Simulation summary

crystal	case	theory	remark	result
freestanding HfO2 membrane with (001) faces and 4 cation layers, derived from the polar oIII polymorph (Pca2_1)	c as polar axis, positive polar surface functionalized with OH⁻ and negative one with H⁺, areal density 1 per 26 Å² each	one-shot HSE06 on r2SCAN+rVV10 orbitals and geometries	not checked against measurements	γ_surf (mean of both faces, relative to the crystal and free H2O at 0 K) 1.3 J/m^2; total energy referenced to the bulk monoclinic (P21/c) crystal and isolated H2O molecules at T = 0 K 588.5 meV per cation; parent bulk phase energy with the monoclinic (P21/c) bulk set to zero 71.9 meV per cation
a free-standing (101) film of 8 cation layers cut from non-polar orthorhombic (Pbcn) Hf0.5Zr0.5O2	indexed on a 4.9 × 5.7 × 5.2 Å cell, Hf and Zr in alternate planes, bare	LDA on r2SCAN+rVV10 geometries	not checked against measurements; it may have no barrier to the lower form; only metastable	γ_surf (mean of both faces) 1.7 J/m^2; relative energy with the bulk monoclinic (P21/c) phase set to zero 723.3 meV per cation; magnitude of the vacuum-level offset between the two faces 0.85 eV
a free-standing (111) film of 5 cation layers cut from monoclinic (P21/c) ZrO2	at -3% biaxial strain, bare	r2SCAN+rVV10	not checked against measurements	γ_surf (mean of both faces, relative to the equally strained crystal) 1.5 J/m^2; energy relative to the unstrained bulk monoclinic (P21/c) phase 493.4 meV per cation; parent-crystal energy at the film's strain, referenced to the bulk monoclinic P21/c phase at zero strain 64.1 meV per cation; magnitude of the vacuum-level offset between the two faces 0.00 eV